formula	case	method	remark	result
HfO₂(1̄11) (monoclinic, chlorinated surface, 9.2 Cl/nm²)	ligand transfer Cl* + Zn(C2H5)2 → C2H5* + ZnCl(C2H5), which hands C2H5 to a top Hf atom (originally bonded to 4 O and 3 Cl), 1.31 nm² cell	r2SCAN+rVV10	not checked against measurements; a far lower form of the product probably exists; includes the strain of a crowded layer; the product has a lower form	reaction energy at infinite separation of both reactants and products 0.87 eV
splitting of CH₃N(CH)CH₂* into CH₃NCH₂* and CH* on the Ni₂Al₃(101̄1) surface with aluminum as the outermost layer	-	RPBE//rev-vdW-DF2	not checked against measurements	reaction energy at infinite separation of the adsorbed species -1.53 eV
the reaction Mo(NH3)P(PF3)4* → Mo(NH3)P(PF3)3* + PF3* on Mo/N-terminated β-Mo2N(001)	-	RPBE//rev-vdW-DF2	this method puts whole depositions too far uphill	reaction energy at infinite separation of the adsorbed species -0.44 eV
elementary step MoO₂I₂* + H* → MoO₂I* + HI* on Mo(111)	-	r2SCAN+rVV10//rev-vdW-DF2	this method puts whole depositions too far uphill; a bond is so stretched that an adsorbate may be little more than its pieces; a pose with a barely broken bond is lower	reaction energy at infinite separation of the adsorbed species 2.48 eV